{"compound": "MnFe11Co4Pd2Ni2", "space_group": "I4mm", "system": "on the lattice of MnFe11Pt4Pd2Ni2", "method": "GGA-PBEsol", "density of states within about 0.4 eV of the Fermi energy [states/eV per atom]": 1.018, "spin polarization near EF [%]": -36.34, "largest single-site spin moment (m_max) [μB]": 2.956}
{"compound": "ZrSn3S7Te", "space_group": "P3m1", "system": "-0.8% uniaxial strain along [1-100]", "method": "r²SCAN+rVV10", "density of states within about 0.4 eV of the Fermi energy [states/eV per atom]": 0.164, "strain energy per atom [meV per atom]": 0.539, "σ (uniaxial, tension positive) [GPa]": -0.838}
{"compound": "CaRhAs", "space_group": "P2₁3, no. 198", "system": "at 2 GPa", "method": "GGA-PBEsol", "density of states within about 0.4 eV of the Fermi energy [states/eV per atom]": 0.343}
{"compound": "BaNb₅O₈", "space_group": "P4/m, no. 83", "method": "DFT-LDA", "density of states within about 0.4 eV of the Fermi energy [states/eV per atom]": 0.202}